hydrogen-terminated Si(001) 2×1 surface, band of the symmetric B-H stretch of BH2 bonded to Ge and Si (one mode per cell) at the reacting site after the step BH3(g) + H* → BH2* + H2(g) (at a surface Ge atom next to Si), supercell cross-section 2.4 nm² | PBEsol (remark: the product may have lower forms) | mean length of the stretching bonds: 1.210 Å
α-cristobalite SiO2(101) with 4.9 single silanols per nm², band of the antisymmetric C-H stretch of CH3 bonded to N (the lower in wavenumber of 2 such; 2 modes per cell) at the reacting site after the step O-H* + SiMe2(NMe2)2 → O-SiMe2(NMe2)* + HNMe2, 1.6 nm² cell | PBEsol (remark: the product may have lower forms) | mean length of the stretching bonds: 1.106 Å